- tetragonal Ti4MnRh3 (110) surface [P4/mmm, #123], thickness t = 10.5 Å: r²SCAN electronic density of states near the Fermi level (within about 0.2 eV) 0.795 states/eV per atom
- tetragonal Zr2Ag3 [I4/mmm, #139]: v2-sregTM electronic density of states near the Fermi level (within about 0.2 eV) 0.467 states/eV per atom
- cubic Ti6Sn2O (111) surface [Fm-3m, #225], thickness t = 19.1 Å: HSE06 electronic density of states near the Fermi level (within about 0.2 eV) 0.771 states/eV per atom
- tetragonal MnAu4Ag (110) surface [P4/mmm, #123], thickness t = 9.5 Å: HSE06 (remark: not the ground state) electronic density of states near the Fermi level (within about 0.2 eV) 0.315 states/eV per atom, spin polarization near the Fermi level -4.85 %, highest spin magnetic moment among all atomic sites 4.620 μB
- tetragonal Ir8Rh (100) surface [I4/mmm, #139], thickness t = 4.1 Å: HSE06 electronic density of states near the Fermi level (within about 0.2 eV) 1.059 states/eV per atom
- tetragonal MgSc2Au2 [P4/mbm, #127]: GGA-PBEsol electronic density of states near the Fermi level (within about 0.2 eV) 0.837 states/eV per atom
- orthorhombic NbW3Mo8 (010) surface [Cmmm, #65], thickness t = 9.4 Å: r²SCAN+SOC electronic density of states near the Fermi level (within about 0.2 eV) 0.675 states/eV per atom
- tetragonal RuPtNi2 [I-4m2, #119]: LDA electronic density of states near the Fermi level (within about 0.2 eV) 1.362 states/eV per atom, mean carrier speed at the Fermi energy 2.557 10⁵ m/s
- tetragonal Ni4Au3 (100) surface [I4/mmm, #139], thickness t = 6.9 Å: vdW-DF2 electronic density of states near the Fermi level (within about 0.2 eV) 1.363 states/eV per atom, spin polarization near the Fermi level -71.94 %, highest spin magnetic moment among all atomic sites 0.703 μB
- ordered SrMg0.5Zn0.5, (110)-oriented film, roughly 8 Å in thickness, outermost Mg sites occupied by Ga: HSE06 (remark: doubtful) electronic density of states near the Fermi level (within about 0.2 eV) 0.749 states/eV per atom
- tetragonal NbNiSi (100) surface [P4/nmm, #129], thickness t = 8.8 Å: r²SCAN+rVV10 electronic density of states near the Fermi level (within about 0.2 eV) 0.884 states/eV per atom
- PdZn3 [I4/mmm], (100) surface, 9.4 Å film: SG4 (remark: doubtful) electronic density of states near the Fermi level (within about 0.2 eV) 0.251 states/eV per atom
- CoNiCu [P4mm]: r²SCAN electronic density of states near the Fermi level (within about 0.2 eV) 0.852 states/eV per atom, spin polarization near the Fermi level -65.59 %, VRH shear modulus G 49.49 GPa, Young's modulus (Voigt–Reuss–Hill average) 136.7 GPa, second-order elastic constant C11 368.2 GPa, second-order elastic constant C12 76.79 GPa
- ThCr2Si2-type SrCo2Si2 (100) surface [I4/mmm, #139], thickness t = 5.8 Å: mBEEF electronic density of states near the Fermi level (within about 0.2 eV) 0.577 states/eV per atom
- hexagonal AuAl (0001) surface [P63/mcm, #193], thickness t = 9.5 Å: vdW-DF2 electronic density of states near the Fermi level (within about 0.2 eV) 0.304 states/eV per atom
- tetragonal Pd4Au4Ag (100) surface [I4/mmm, #139], thickness t = 16.9 Å: mBEEF electronic density of states near the Fermi level (within about 0.2 eV) 0.698 states/eV per atom
- Mg3YSc3 [P63/m], (0001) surface, 13.1 Å film: r²SCAN electronic density of states near the Fermi level (within about 0.2 eV) 1.595 states/eV per atom
- Mn2ZrGe2, (100) film, about 8 Å thick (on the ordered crystal's own axes), with Fe for the outermost Mn: GGA-PBEsol electronic density of states near the Fermi level (within about 0.2 eV) 0.774 states/eV per atom, spin polarization near the Fermi level -14.95 %, highest spin magnetic moment among all atomic sites 2.035 μB
- rhombohedral Bi2AsTe (10-10) surface [R-3m, #166], thickness t = 6.5 Å: r²SCAN+SOC (remark: doubtful) electronic density of states near the Fermi level (within about 0.2 eV) 0.402 states/eV per atom
- trigonal Sr6Pt2Au [P-31m, #162]: r²SCAN+SOC electronic density of states near the Fermi level (within about 0.2 eV) 0.488 states/eV per atom
- TiMoAl4, (001) film, about 12 Å thick ({001} on the underlying tetragonal axes), with Ni for the outermost Ti: HSE06 electronic density of states near the Fermi level (within about 0.2 eV) 0.400 states/eV per atom
- cubic TaMn (110) surface [Pm-3m, #221], thickness t = 8.6 Å: r²SCAN+rVV10 electronic density of states near the Fermi level (within about 0.2 eV) 0.548 states/eV per atom, spin polarization near the Fermi level -37.69 %, highest spin magnetic moment among all atomic sites 2.821 μB
- rhombohedral RuNiCu2 (11-20) surface [R3m, #160], thickness t = 7.7 Å: HSE06 (remark: doubtful: the cells may be in different spin or electronic states, so their differences needn't come from the stated change) electronic density of states near the Fermi level (within about 0.2 eV) 0.490 states/eV per atom
- CaCdPb [P-62m], (10-10) surface, 20.0 Å film: r²SCAN electronic density of states near the Fermi level (within about 0.2 eV) 0.246 states/eV per atom